DFT results

1. an O dangling bond (backed by two Hf) with added H near the interface of amorphous HfO2 on monolayer MoS2, 1.5 Å into the amorphous HfO2 from interface 2: r2SCAN+rVV10 (remark: one site in one model; a lower structure may be missing; not checked against measurements) binding energy (positive if bound) relative to interstitial H 5.4 Å into the amorphous HfO2 (Fermi level at the VBM of monolayer MoS2) 0.42 eV, binding energy (positive if bound) relative to interstitial H 5.4 Å into the amorphous HfO2 (Fermi level at mid-gap of monolayer MoS2) 0.63 eV, binding energy (positive if bound) relative to interstitial H 5.4 Å into the amorphous HfO2 (Fermi level at the CBM of monolayer MoS2) 0.63 eV